compound & system & theory & remark & result \\
\hline
InP(001)-(2×2), H-covered & reaction Zn(CH3)2(g) + H* → ZnCH3* + CH4(g) (exchange with a surface group; the molecule's C atom bonds to the surface group's H atom, and the rest of the molecule stays on the surface) at a surface P atom, dimers with one H each, 1.39 nm² simulation cell & HSE06-D3(BJ)//r²SCAN+rVV10 & not checked against measurements & desorption energy of the volatile product 0.18 eV \\
Ge(100)-(2×1), with one H on each dimer atom & etch step (*Ge)2(*GeH)Ge• + Cl2(g) → (*Ge)2(*GeH)GeCl + Cl(g) (the dangling bond taking Cl from Cl2), 1.28 nm² cell & rev-vdW-DF2//r²SCAN+rVV10 & not checked against measurements; other bonds change too & E_des of the gaseous product 1.78 eV \\
GaN(0001) with a 3:1 OH:H2O termination of the top-layer Ga atoms & reaction O-H* + Ti(NMe2)4 → O-Ti(NMe2)3* + HNMe2 (first ligand exchange), 1.05 nm² surface cell & r²SCAN+rVV10 & not checked against measurements; includes a rearrangement after desorption; other bonds change too; the polar slab has an unscreened field & desorption energy of the volatile product -1.04 eV \\
SiO2(101) (α-cristobalite) with 4.9 F nm⁻² & etch step (*O)SiF3 + Cl(g) → *O• + SiClF3(g) (Cl• breaking the last Si-O back bond, from the Si side; once the site has reacted with 2 HF), 1.63 nm² surface cell & RPBE//r²SCAN+rVV10 & not checked against measurements & energy to desorb the gaseous product -0.13 eV \\
Si(111) with every top Si atom bearing a single H & etch step (*Si)SiBr3 + Br(g) → *Si• + SiBr4(g) (Br• breaking the last Si-Si back bond; once the site has reacted with 2 HBr), 1.15 nm² surface cell & RPBE//r²SCAN+rVV10 & not checked against measurements; its electronic state is in doubt; the path was followed in a higher electronic state & energy to desorb the gaseous product -0.28 eV \\
bare AlN(10-10) & etch step *NH2 + *NH → *N + NH3(g) (NH3 forming from NH2 and a neighbouring NH; once the site has reacted with 3 HBr), 0.93 nm² cell & rev-vdW-DF2//r²SCAN+rVV10 & not checked against measurements; a better way to the gas may need less & E_des of the gaseous product 1.40 eV \\
β-Si3N4(0001) surface with 6.0 F atoms and 6.0 NH groups per nm² & etch step (*N)2(*NH)SiF + HF(g) + H2O(g) → (*N)(*NH)SiF2 + *NH + H2O(g) (HF breaking the Si-N back bond (to *N), with H2O as the proton's relay), 1.50 nm² surface cell & HSE06-D3(BJ)//r²SCAN+rVV10 & not checked against measurements; a better way to the gas may need less & E_des of the gaseous product 0.42 eV \\
Nb(110) with 3.3 F per nm² on its terrace & etch step *NbF + *F → NbF2(g) (the Nb is an adatom, and takes F from the terrace), 1.23 nm² cell & rev-vdW-DF2//r²SCAN+rVV10 & not checked against measurements; the open-shell product is less sure & energy to desorb the gaseous product 4.52 eV \\
clean ZrN(100) & etch step *Zr + *NH2 + HF(g) → *Zr-F + NH3(g) (HF turning NH2 into NH3; once the site has reacted with 2 HF), 1.36 nm² surface cell & RPBE//r²SCAN+rVV10 & not checked against measurements; a better way to the gas may need less; its electronic state is in doubt & energy to desorb the gaseous product 1.05 eV \\
hydroxylated hexagonal La2O3(0001) at a coverage of 10.0 OH per nm² & reaction O-H* + O-Ti(NMe2)3* → (O)2Ti(NMe2)2* + HNMe2 (later ligand exchange; following O-H* + Ti(NMe2)4 → O-Ti(NMe2)3* + HNMe2; the grafted Ti is bonded to one O and one OH of the surface), 1.20 nm² surface cell & ωB97M-V//r²SCAN+rVV10 & not checked against measurements; includes a rearrangement after desorption; other bonds change too & desorption energy of the volatile product -0.16 eV \\
Si0.5Ge0.5(100) (2×1) reconstruction with one Cl on each atom of the dimers & etch step (*Si)GeCl3 + Cl(g) → *Si• + GeCl4(g) (Cl• breaking the last Ge-Si back bond, from the Ge side; once the site has reacted with 2 Cl2), Ge site, starting bonds (Å): Cl 2.17, Cl 2.18, Cl 2.19, Si 2.53, cell 1.22 nm² & RPBE//r²SCAN+rVV10 & not checked against measurements; includes the strain of a crowded layer; one random arrangement of the alloy & energy to desorb the gaseous product -0.20 eV \\